Calculated properties

crystal, theory, remark, result, measured
monoclinic magnesium tungstate (110)/ReO3-type scandium fluoride (110) heterojunction, r2SCAN+rVV10 with HSE06 band edges, -, VBM of MgWO₄ relative to ScF₃ 2.62 eV; CBM of MgWO₄ relative to ScF₃ -1.36 eV, -
monoclinic HgCdO₂(100)/trigonal Li₂CeN₂(0001) heterojunction, r2SCAN+rVV10 with HSE06 band edges, -, VBM of HgCdO₂ relative to Li₂CeN₂ -1.43 eV; CBM of HgCdO₂ relative to Li₂CeN₂ -2.26 eV, -
F-43m InP(110) on C2/m Al2O3(100), r2SCAN+rVV10 with HSE06 band edges, -, VBM of InP relative to Al₂O₃ 2.29 eV; CBM of InP relative to Al₂O₃ -2.96 eV, -
R3m MoS2(0001) on F-43m AlAs(110), r2SCAN+rVV10 with HSE06 band edges, -, VBM of MoS₂ relative to AlAs 0.05 eV; CBM of MoS₂ relative to AlAs -0.52 eV, -
Aea2 Si2CN4(100) on I-43d Th3P4(110), r2SCAN+rVV10 with HSE06 band edges, -, VBM of Si₂CN₄ relative to Th₃P₄ -1.67 eV; CBM of Si₂CN₄ relative to Th₃P₄ 3.55 eV, -
"tetragonal AlInP₂(112) [zincblende (110)]/tetragonal InGaAs₂(100) [zincblende (110)] heterojunction, coincidence cell 4", r2SCAN+rVV10, not checked against measurements, VBM of AlInP₂ relative to InGaAs₂ -0.77 eV; CBM of AlInP₂ relative to InGaAs₂ 0.80 eV, -
orthorhombic lanthanum yttrium oxide (100)/cubic platinum diphosphide (110) heterojunction, r2SCAN+rVV10 with HSE06 band edges, -, VBM of LaYO₃ relative to PtP₂ -2.11 eV; CBM of LaYO₃ relative to PtP₂ 2.48 eV, -
cubic perovskite potassium magnesium hydride (110)/β-Mg₂Si(111) heterojunction, r2SCAN+rVV10 with HSE06 band edges, -, VBM of KMgH₃ relative to Mg₂Si -2.87 eV; CBM of KMgH₃ relative to Mg₂Si 0.21 eV, -
hexagonal aluminum nitride (112̄0)/orthorhombic bismuth vanadate (010) heterojunction, r2SCAN+rVV10 with HSE06 band edges, -, VBM of AlN relative to BiVO₄ 0.27 eV; CBM of AlN relative to BiVO₄ 2.36 eV, -
P-4m2 AlInP2(100) [zincblende (110)] on P-4m2 Ga2AsP(100) [zincblende (110)], r2SCAN+rVV10, not checked against measurements, VBM of AlInP₂ relative to Ga₂AsP -0.37 eV; CBM of AlInP₂ relative to Ga₂AsP 0.04 eV, -
P212121 BaGeO3(001) on P-3m1 SrMg2Sb2(10-11), r2SCAN+rVV10 with HSE06 band edges, -, VBM of BaGeO₃ relative to SrMg₂Sb₂ -4.54 eV; CBM of BaGeO₃ relative to SrMg₂Sb₂ -0.33 eV, -
F-43m GaAs(110) on Fd-3m Ge(110), r2SCAN+rVV10 with HSE06 band edges, -, VBM of GaAs relative to Ge -0.58 eV, "the interface of Ge with GaAs: valence band offset 0.47 eV (in size, (100) face, GaAs c(2x8) starting surface, Ge grown in As4)"
monoclinic ScAl₃N₄(010) [wurtzite (11-20)]/rhombohedral yttrium oxyfluoride (0001) heterojunction, r2SCAN+rVV10 with HSE06 band edges, -, VBM of ScAl₃N₄ relative to YOF 2.41 eV; CBM of ScAl₃N₄ relative to YOF 0.79 eV, -
cubic bismuth orthosilicate (110)/rhombohedral iridium trifluoride (101̄4) heterojunction, r2SCAN+rVV10 with HSE06 band edges, -, VBM of Bi₄Si₃O₁₂ relative to IrF₃ -1.18 eV, -
P42/nmc HgI2(001) on Fddd Ag2SeO4(001), r2SCAN+rVV10 with HSE06 band edges, -, VBM of HgI₂ relative to Ag₂SeO₄ 0.07 eV; CBM of HgI₂ relative to Ag₂SeO₄ -0.20 eV, -
I-42d CuInTe2(110) on F-43m AgI(110), r2SCAN+rVV10 with dielectric-dependent hybrid r2SCAN band edges, not checked against measurements, VBM of CuInTe₂ relative to AgI 1.33 eV; CBM of CuInTe₂ relative to AgI -0.85 eV, -
monoclinic barium orthotitanate (001)/rhombohedral NaHoS₂(101̄4) heterojunction, r2SCAN+rVV10 with HSE06 band edges, 4f levels left out, VBM of Ba₂TiO₄ relative to NaHoS₂ -1.68 eV; CBM of Ba₂TiO₄ relative to NaHoS₂ 0.97 eV, -
I41/amd HfSiO4(100) on I-42d AgInS2(101), r2SCAN+rVV10 with HSE06 band edges, -, VBM of HfSiO₄ relative to AgInS₂ -3.20 eV; CBM of HfSiO₄ relative to AgInS₂ 2.63 eV, -
pyrochlore gadolinium titanate (110)/cubic cadmium selenide (110) heterojunction, r2SCAN+rVV10 with HSE06 band edges, 4f levels left out, VBM of Gd₂Ti₂O₇ relative to CdSe -2.54 eV; CBM of Gd₂Ti₂O₇ relative to CdSe 0.56 eV, -
monoclinic InGa₃N₄(010) [wurtzite (11-20)]/tetragonal zinc germanium phosphide (100) heterojunction, r2SCAN+rVV10 with HSE06 band edges, -, VBM of InGa₃N₄ relative to ZnGeP₂ -1.00 eV; CBM of InGa₃N₄ relative to ZnGeP₂ -0.68 eV, -
"chalcopyrite silver aluminum telluride (103)/chalcopyrite copper indium telluride (103) heterojunction, coincidence cell 2", r2SCAN+rVV10 with dielectric-dependent hybrid r2SCAN band edges, not checked against measurements, VBM of AgAlTe₂ relative to CuInTe₂ -0.64 eV; CBM of AgAlTe₂ relative to CuInTe₂ 0.87 eV, -
cubic calcium oxide (100)/tetragonal tribarium silicate (110) heterojunction, r2SCAN+rVV10 with HSE06 band edges, -, VBM of CaO relative to Ba₃SiO₅ -0.32 eV; CBM of CaO relative to Ba₃SiO₅ 0.05 eV, -
"tetragonal AlGaAs₂(112) [zincblende (110)]/tetragonal InGaP₂(100) [zincblende (110)] heterojunction, coincidence cell 4", r2SCAN+rVV10 with dielectric-dependent hybrid r2SCAN band edges, not checked against measurements, VBM of AlGaAs₂ relative to InGaP₂ 0.07 eV; CBM of AlGaAs₂ relative to InGaP₂ 0.03 eV, -
tetragonal germanium dioxide (110)/orthorhombic yttrium fluoride (010) heterojunction, r2SCAN+rVV10 with HSE06 band edges, -, VBM of GeO₂ relative to YF₃ 2.74 eV; CBM of GeO₂ relative to YF₃ -3.82 eV, -